Simulation summary

Within HSE06, V2Ta3 (R-3m) is found to have a density of states N(E) averaged over approximately E$_F$ ± 0.2 eV of 0.958 states/eV per atom, a Hill shear modulus of 54.33 GPa, an aggregate Young's modulus Y (VRH) of 149.4 GPa, an elastic stiffness c11 of 259.4 GPa, an elastic stiffness c12 of 163.7 GPa and an elastic stiffness c13 of 164.5 GPa.

Within r2SCAN, cubic NbRhCo$_4$ (F-43m, cubic) is found to have a density of states N(E) averaged over approximately E$_F$ ± 0.2 eV of 0.975 states/eV per atom, a near-E$_F$ spin polarization of -54.89 % and a maximum local spin moment of 1.912 μB.

TiNbMoCu (F-43m) (+0.5% biaxial strain in the (001) plane) was studied in WC, where its density of states N(E) averaged over approximately E$_F$ ± 0.2 eV equals 1.006 states/eV per atom and its average Fermi velocity equals 3.348 10⁵ m/s.

Within WC, rhombohedral CaZn$_2$Al (R-3m, rhombohedral) (on the lattice of CaCu2Al) is found to have a density of states N(E) averaged over approximately E$_F$ ± 0.2 eV of 0.428 states/eV per atom and an average Fermi velocity of 7.095 10⁵ m/s.

Within HSE06, monoclinic InAu$_2$Sb (Pm, monoclinic) (+0.75% uniaxial strain along [010]) (remark: doubtful: it relaxed to a cell whose proportions differ from the given one's by over 8%) is found to have a density of states N(E) averaged over approximately E$_F$ ± 0.2 eV of 0.331 states/eV per atom, an average Fermi velocity of 10.14 10⁵ m/s, a strain energy per atom of 0.149 meV atom⁻¹ and a uniaxial stress σ (positive in tension) of 0.281 GPa.

rhombohedral Pt$_4$Cu$_3$ (R3, rhombohedral) was studied in rMS-RPBEl, where its density of states N(E) averaged over approximately E$_F$ ± 0.2 eV equals 0.804 states/eV per atom.

tetragonal Hf$_3$PtCu$_2$ (P4/mmm, tetragonal) was studied in WC, where its density of states N(E) averaged over approximately E$_F$ ± 0.2 eV equals 0.924 states/eV per atom.

Within r2SCAN+rVV10, tetragonal Mo$_2$IrRh (I4/mmm, tetragonal) is found to have a density of states N(E) averaged over approximately E$_F$ ± 0.2 eV of 0.477 states/eV per atom and an average Fermi velocity of 7.520 10⁵ m/s.